Calculated properties

compound  space group  system  theory  remark  result
tetragonal Ag$_4$Pd$_5$Mg  P4/mmm  -  r2SCAN  -  lattice parameter a 3.159 Å; length of lattice vector c 16.02 Å; crystal density 10.26 g cm⁻³; average nearest-neighbour interatomic distance 2.732 Å; shortest interatomic distance d$_{min}$ 2.690 Å
tetragonal RhIrGe$_4$(100) surface  I4$_1$/amd  8.3 Å thick  HSE06  doubtful: it includes the strain energy of another functional's geometry  E$_{surf}$ 1.2 J/m²
cubic Cu$_2$PdPt(110) surface  Fm-3m  10.5 Å thick  HSE06  doubtful: it includes the strain energy of another functional's geometry  E$_{surf}$ 1.5 J/m²
monoclinic Ti$_2$HfGeO$_8$  Pm  neutral interstitial hydrogen atom (H$_{\mathrm{i}}$), 24-atom simulation cell  PBEsol  doubtful  theoretical widest gap in the density of states around E$_F$ 3.242 eV
trigonal Pt$_2$RhMg$_3$  P-3m1  neutral missing platinum atom (v$_{\mathrm{Pt}}$) (site 2 of 3), 48-atom simulation cell  rev-vdW-DF2  -  electronic density of states near the Fermi level (within about 0.4 eV) 0.291 states/eV per atom
trigonal Ru$_2$Sr$_3$LiO$_9$  P-3  barium replacing strontium (Ba$_{\mathrm{Sr}}$) (site 1 of 2), 1 out of 9  PBEsol  -  electronic density of states near the Fermi level (within about 0.4 eV) 0.558 states/eV per atom
Fe5Ni  C2/m  (010) surface, 7.3 Å film  PBEsol  not the ground state  average nearest-neighbour interatomic distance 2.414 Å; separation of the film's two opposite outermost atomic planes 6.350 Å; shortest interatomic distance d$_{min}$ 2.399 Å
tetragonal PbCa$_7$O$_4$Po$_4$  I-42m  -  HSE06  -  V/N 25 A^3/atom
MgSn3Zn2O6  Pmm2  neutral Sn vacancy (site 1 of 2), 24-atom cell  r²SCAN+D3(BJ)  -  theoretical widest gap in the density of states around E$_F$ 1.100 eV; theoretical energy gap between occupied and unoccupied states 0.137 eV
hexagonal Zn$_2$CdS$_2$Se  P6$_3$mc  neutral missing selenium atom (v$_{\mathrm{Se}}$), 48-atom host supercell, chemical potentials taken from the elemental phases  HSE06  -  ΔE$_f$ 3.6 eV
monoclinic K$_2$CN$_2$(100) surface  C2/m  8.1 Å thick  HISS  -  conduction band minimum below the vacuum level 1.0 eV
tetragonal AlAuCa(100) surface  P4/nmm  19.3 Å thick  HSE06  doubtful: it includes the strain energy of another functional's geometry  E$_{surf}$ 0.9 J/m²
Y3Ag8  C2/m  (110) surface, 7.6 Å film  MS0  doubtful: the cells may differ in a second way, such as a distortion that only some of them made, so their differences needn't come from the stated change  electronic density of states near the Fermi level (within about 0.2 eV) 0.578 states/eV per atom
tetragonal Pd$_3$Pt$_4$Ru  I4/mmm  neutral interstitial carbon atom (C$_{\mathrm{i}}$), 32-atom simulation cell  r²SCAN+SOC  -  electronic density of states near the Fermi level (within about 0.4 eV) 1.232 states/eV per atom
TiSi3C4  P3m1  Ta substituting for Ti (site 2 of 2), 25% Ta  r²SCAN+D3(BJ)  doubtful  net spin magnetization integrated over the cell 0.469 μB; maximum atom-resolved spin moment 0.093 μB
orthorhombic Y$_4$CN(110) surface  Imma  10.0 Å thick  LDA  doubtful: it includes the strain energy of another functional's geometry  E$_{surf}$ 1.2 J/m²
monoclinic TaS$_2$  Cm  -  LDA  -  electronic density of states near the Fermi level (within about 0.4 eV) 0.523 states/eV per atom
double perovskite MnCoY$_2$O$_6$(010) surface  -  11.1 Å thick  HSE06  -  theoretical energy gap 1.7 eV
rhombohedral GaCu$_2$NiSc$_4$  R-3m  -  r²SCAN+rVV10  -  electronic density of states near the Fermi level (within about 0.4 eV) 0.640 states/eV per atom
hexagonal TaB$_2$  -  aluminum replacing tantalum (Al$_{\mathrm{Ta}}$), 12.5% Al-doped  r2SCAN  -  electronic density of states near the Fermi level (within about 0.4 eV) 0.292 states/eV per atom
tetragonal Al$_2$Ag$_2$Sr(110) surface  P4/nmm  4.4 Å thick  r²SCAN+SOC  doubtful: it includes the strain energy of another functional's geometry  E$_{surf}$ 0.9 J/m²
rhombohedral AgTi$_3$S$_6$(11-20) surface  R-3  8.8 Å thick  r2SCAN  -  E$_{surf}$ 0.5 J/m²
tetragonal ZnAg$_4$Sc$_5$(101) surface  P4/mmm  6.6 Å thick  HSE06  doubtful  electronic density of states near the Fermi level (within about 0.2 eV) 0.441 states/eV per atom
trigonal SnGeTe$_3$  P-31m  -  r²SCAN+rVV10  -  electronic density of states near the Fermi level (within about 0.2 eV) 0.366 states/eV per atom
monoclinic SnSr$_2$Ba$_2$S$_5$  Cm  -  TASK  -  50th-percentile optical transition energy 6.596 eV
rhombohedral GaAgAu$_2$Sc$_4$  R-3m  -  PET-OMat-S (machine-learned potential)  -  formation energy from the elements -0.6 eV atom⁻¹
IrAlF6  R-3  Mn substituting for Ir, 1 in 4  r2SCAN  -  ΔE$_{sub}$ -5.0 eV
cubic Co$_2$MnGe  Fm-3m  silver replacing germanium (Ag$_{\mathrm{Ge}}$), 1 out of 8  r²SCAN+rVV10  -  ΔE$_{sub}$ 3.1 eV
WMo2Te6  P-6m2  neutral Te vacancy (site 2 of 3), 36-atom cell  HSE06  -  theoretical widest gap in the density of states around E$_F$ 0.524 eV; theoretical energy gap between occupied and unoccupied states 0.524 eV
trigonal FeNaCs$_2$H$_6$(11-20) surface  P-3m1  6.2 Å thick  PET-OMat-S (machine-learned potential)  -  E$_{surf}$ 0.2 J/m²
Al2B5N7  C2  P substituting for N (site 1 of 4), 14.3% P  r2SCAN  -  theoretical widest gap in the density of states around E$_F$ 3.112 eV; theoretical energy gap between occupied and unoccupied states 3.112 eV
tetragonal PbIn$_2$F$_4$  I4/mmm  -  vdW-DF3-opt1  -  electron effective mass m* 0.31 m₀